Q: What does r²SCAN give for Ba2CrS4 (Pnma) (remark: the magnetic order is undecided)?
A: The magnetic moment per atom is 0.29 Bohr magnetons per atom.

Q: What does r²SCAN give for a (001) slab of LiCoMn₂S₄ (I4̄2m, tetragonal)?
A: The specific surface energy is 0.74 J/m^2.

Task: estimate the r2SCAN+rVV10 result for Mo3S7 (P-1).
Answer: mass per unit volume 4.40 g/cm^3, energy relative to the most stable decomposition products 17 meV per atom and cohesive energy per atom 4.83 eV per atom

Q: What does PBEsol+DMFT at 600 K with a fixed double counting, paramagnetic give for Nb₄Fe₃CoSb₄ (P4̄3m, cubic) (double counting: fixed, bands: pbesol, kelvin: 600)?
A: The gap in the paramagnetic DMFT spectral function is 0.0 eV, the m*/m_DFT from DMFT is 1.21, the DMFT-calculated electronic heat capacity coefficient per f.u. is 22.3 mJ/(mol K²), the long-time μ_loc (DMFT) is 0.15 μB and the largest instantaneous local magnetic moment along one axis from DMFT is 1.73 μB.

Task: estimate the r²SCAN result for Cu5Si2S (P-1).
Answer: V/N 14.3 Å³/atom

Task: estimate the r2SCAN+rVV10 result for Cs₂HgP (R3̄m, rhombohedral).
Answer: magnetic moment per atom 0.00 Bohr magnetons per atom

Task: estimate the r2SCAN+rVV10 result for Co₂MnO₅(OH) (Pmn2₁, orthorhombic).
Answer: maximum local magnetic moment 2.33 μB, volume magnetization μ_0M 0.29 T, magnitude of the spin polarisation P at the Fermi energy 100 % and lowest energy among non-FM spin configurations, referenced to FM 19 meV per magnetic atom

Task: estimate the r2SCAN+rVV10 result for LaAg₃Sb₂ (P4/nmm, tetragonal).
Answer: mass per unit volume 8.39 g/cm^3, energy relative to the most stable decomposition products 17 meV per atom, cohesive energy per atom 3.78 eV per atom and N(E_F) 0.21 per eV per atom

Q: What does r2SCAN+rVV10 give for NiCoMnMo4B7N7SeS7Br3Cl3 (P3)?
A: The formation energy from the elements is -1.15 eV per atom.

Q: What does r2SCANh give for Li₃Ag₂Al₅S₁₀ (I4̄, tetragonal)?
A: The formation energy from the elements is -1.28 eV per atom.

Task: estimate the r2SCAN+U result for Cu₄FeAl₃O₈ (P2/m, monoclinic).
Answer: maximum local magnetic moment 3.98 μB, volume magnetization μ_0M 0.00 T and lowest energy among non-FM spin configurations, referenced to FM -1 meV per magnetic atom

Q: What does r²SCAN give for a (101̄2) slab of Mg₂NbN₃ (P3̄m1, trigonal)?
A: The specific surface energy is 1.12 J/m^2.